Simulation summary

single Re adatom on suspended monolayer 1H (trigonal prismatic) MoS2 with one Mo site occupied by Nb, at the transition state for passing through by r²SCAN+rVV10 → minimum Re–Nb distance 2.71 Å, E_def of the sheet 6.41 eV